First-principles data

CoNiPd$_2$ (P-6m2, hexagonal) | PBEsol | elastic tensor component C$_{33}$: 354.1 GPa | elastic tensor component C$_{44}$: 62.87 GPa | largest local magnetic moment (spin contribution): 1.953 Bohr magnetons | polycrystalline Poisson's ratio ν (Hill average): 0.337 | longitudinal acoustic velocity (polycrystalline average): 5.404 km/s | transverse wave speed c$_T$ in a polycrystalline solid: 2.679 km/s